Calculated properties

| compound | symmetry | functional | electronic DOS at the Fermi energy [per eV per atom] |
|---|---|---|---|
| Fe4 Hf1 Mn1 | F-43m | r²SCAN | 0.61 |
| Ga1 Mn2 Ni3 | P-3m1 | r²SCAN | 0.74 |